{"compound": "AgGaOS", "space_group": "No. 160", "method": "revTPSS", "near-Fermi-level density of states (DOS, window half-width ≈ 0.2 eV) [states/eV per atom]": 0.112}
{"compound": "wurtzite GaAs", "space_group": "P63mc", "experiment": "GaAs (cubic, F-43m): band gap 1.4 eV (298 K)", "method": "GW (G0W0 from PBE)", "calculated band-gap energy [eV]": 0.58}
{"compound": "Ge2Sb2Se2Te3", "space_group": "No. 8", "system": "+2.4% equibiaxial strain in (001)", "method": "MACE-MPA-0 (machine-learned potential)", "strain energy E_s [meV/atom]": 5.287, "average in-plane stress (tensile positive) [GPa]": 1.003}
{"compound": "MgGa2H8", "space_group": "No. 164", "method": "DFT-LDA", "formation enthalpy [eV atom⁻¹]": 0.00}